Computed values

compound & symmetry & system & method & mean nearest-neighbour (NN) distance of silicon for a coordination number of 6 [Å] \\
\hline
ordered HfSn0.5Si0.5O4 & P-1 & (1,1) superlattice & PBE & 1.855 \\
ordered Hf1.5Zr0.5SiN & Pm & - & PBEsol & 2.665 \\